r²SCAN+rVV10//rev-vdW-DF2 run on bond scission in Mo(HCl)(NH)Cl* to give Mo(NH)Cl* and HCl* on a β-Mo₂N(001) slab terminated by Mo and N atoms (remark: the same calculation in rev-vdW-DF2 missed its lab check; only an estimate, as no saddle converged) finished: activation energy from the adsorbed reactant = 0.03 eV
r²SCAN+rVV10//rev-vdW-DF2 run on the reaction CHCHC(O)CHCC* → CCHC(O)CHCC* + H* on Rh(211) (remark: the same calculation in rev-vdW-DF2 missed its lab check; the slab's lower magnetic state isn't used) finished: activation energy from the adsorbed reactant = 0.52 eV
optB88-vdW//rev-vdW-DF2 run on dissociation of adsorbed CHNH into HCN* and H* on Si-terminated CoSi₂(111) (remark: the same calculation in rev-vdW-DF2 missed its lab check) finished: activation energy from the adsorbed reactant = 1.40 eV
r²SCAN+rVV10//rev-vdW-DF2 run on *CF₃CO → *CF₂CO + *F over Ir(211) (remark: the same calculation in rev-vdW-DF2 missed its lab check) finished: activation energy from the adsorbed reactant = 1.23 eV
r²SCAN+rVV10//rev-vdW-DF2 run on *AlHF₂ → *AlHF + *F over Ru(0001) (remark: the same calculation in rev-vdW-DF2 missed its lab check) finished: activation energy from the adsorbed reactant = 1.00 eV, transition-state energy relative to the gas-phase reactant = -1.87 eV
r²SCAN+rVV10//rev-vdW-DF2 run on the reaction SiCl2N(C(CH3)(NCH(CH3)2))(CH(CH3)2)* → iPr-amd* + SiCl2* on Si-terminated NiSi2(111), iPr-amd: N,N'-diisopropylacetamidinate (remark: the same calculation in rev-vdW-DF2 missed its lab check) finished: activation energy from the adsorbed reactant = 1.00 eV
rev-vdW-DF2 run on surface reaction Al(N(CH₃)₂)Cl(ads) → Al(N(CH₃)₂)(ads) + Cl(ads) on Al₃Sc(111) with Al/Sc termination (remark: this method missed its lab check) finished: activation energy from the adsorbed reactant = 0.47 eV
rev-vdW-DF2 run on Ti(HBr)(NH₂)* → Ti(NH₂)* + HBr* on N/Ti-terminated TiN(100) (remark: this method missed its lab check; freeing the products takes more than this barrier; a reactant or product has no intact minimum) finished: activation energy from the adsorbed reactant = 0.48 eV
optB88-vdW//rev-vdW-DF2 run on *CH₂CC → *CHCC + *H over Co(0001) (remark: the same calculation in rev-vdW-DF2 missed its lab check) finished: activation energy from the adsorbed reactant = 0.92 eV
r²SCAN+rVV10//rev-vdW-DF2 run on SiH₂Cl₂* dissociation to SiH₂Cl* + Cl* on Ni-terminated δ-Ni₂Si(100) (cell axes ordered b < a < c) (remark: the same calculation in rev-vdW-DF2 missed its lab check; it probably has a faster way to split) finished: activation energy from the adsorbed reactant = 0.66 eV, transition-state energy relative to the gas-phase reactant = -1.49 eV
r²SCAN+rVV10//rev-vdW-DF2 run on reaction WH2Cp2* → WHCp2* + H* on W(110) (remark: the same calculation in rev-vdW-DF2 missed its lab check; the barrier may be far too high, as the path may not begin at the reactant's lowest pose; it probably has a faster way to split) finished: activation energy from the adsorbed reactant = 0.42 eV, transition-state energy relative to the gas-phase reactant = -5.10 eV
rev-vdW-DF2 run on dissociation of adsorbed SiCl₃F into SiCl₃* and F* on Si-terminated Mo₅Si₃(110) (remark: this method missed its lab check) finished: activation energy from the adsorbed reactant = 0.84 eV, transition-state energy relative to the gas-phase reactant = 0.46 eV
optB88-vdW//rev-vdW-DF2 run on *CH₃CH₂OH → *CH₃CHOH + *H on Mo(110) predosed with fluorine to 10.7 atoms nm⁻², slab cell with a surface area of 1.12 nm² (remark: the same calculation in rev-vdW-DF2 missed its lab check on clean surfaces' barriers; the layer has a lower arrangement that the search missed; the barrier may be too high, as the path starts above the reactants' lowest state; the layer rearranges into a higher form than its reference, and a lower one may exist) finished: activation energy from the adsorbed reactant = 1.35 eV, ΔETS relative to the clean surface (gas-phase reference for both) = 0.21 eV
r²SCAN+rVV10//rev-vdW-DF2 run on the reaction SiHF3* → SiHF2* + F* on Si-terminated PtSi(011) (axes b < a < c) (remark: the same calculation in rev-vdW-DF2 missed its lab check) finished: activation energy from the adsorbed reactant = 0.76 eV, transition-state energy relative to the gas-phase reactant = 0.49 eV
r²SCAN+rVV10//rev-vdW-DF2 run on *Al(CH₃)₂ClF → *Al(CH₃)₂Cl + *F on the Al/Rh-terminated RhAl(110) facet (remark: the same calculation in rev-vdW-DF2 missed its lab check; only an estimate, as no saddle converged) finished: activation energy from the adsorbed reactant = 0.91 eV
r²SCAN+rVV10//rev-vdW-DF2 run on the reaction CH2CH* → C2H2* + H* on Si-terminated MnP-type RhSi(011) (axes b < a < c) (remark: the same calculation in rev-vdW-DF2 missed its lab check) finished: activation energy from the adsorbed reactant = 1.10 eV
RPBE//rev-vdW-DF2 run on *CH₃C → *CH₂C + *H on the Co/Si-terminated CoSi(100) facet finished: activation energy from the adsorbed reactant = 0.84 eV
rev-vdW-DF2 run on the reaction Ta(NH3)Br* → Ta(HBr)(NH2)* on N-terminated ε-TaN(10-11) (remark: this method missed its lab check) finished: activation energy from the adsorbed reactant = 1.98 eV
optB88-vdW//rev-vdW-DF2 run on dissociation of adsorbed CNH₂ into CNH* and H* on Si-terminated NbSi₂(101̄2) (remark: the same calculation in rev-vdW-DF2 missed its lab check; the surface itself rearranges) finished: activation energy from the adsorbed reactant = 1.02 eV
RPBE//rev-vdW-DF2 run on CH₃N(ads) → CH₂N(ads) + H(ads) on tetragonal MoSi₂(110) (Mo/Si termination) finished: activation energy from the adsorbed reactant = 0.90 eV
RPBE//rev-vdW-DF2 run on ligand dissociation step Ti(cyclo[CCHCHCHCH])Cl₃(ad) → cyclo[CCHCHCHCH](ad) + TiCl₃(ad) on the Al-terminated (110) facet of Al₃Ti finished: activation energy from the adsorbed reactant = 0.57 eV
r²SCAN+rVV10//rev-vdW-DF2 run on *Si₃H₈ → *SiH₃SiH₂ + *SiH₃ on the Si-terminated (110) facet of Mo₃Si (remark: the same calculation in rev-vdW-DF2 missed its lab check; an earlier saddle may be higher; it probably has a faster way to split) finished: activation energy from the adsorbed reactant = 0.47 eV, transition-state energy relative to the gas-phase reactant = -1.78 eV
rev-vdW-DF2 run on *SiCl₂CH₃ → *SiClCH₃ + *Cl over Cu(111) (remark: this method missed its lab check) finished: activation energy from the adsorbed reactant = 0.25 eV
RPBE//rev-vdW-DF2 run on the reaction Hacac* → acac* + H* on Ru/Si-terminated CsCl-type RuSi(110), Hacac: acetylacetone (enol), acac: acetylacetonate (remark: the reactant is unbound in this method, so this means little) finished: activation energy from the adsorbed reactant = 0.55 eV